First-principles data

SiSSe (#9)
functional: MS1
calculated band gap: 3.45 eV

Ta4Nb3 (P6/mmm)
functional: PBEsol
lowest optical phonon at the zone centre (negative if imaginary): 74.36 cm⁻¹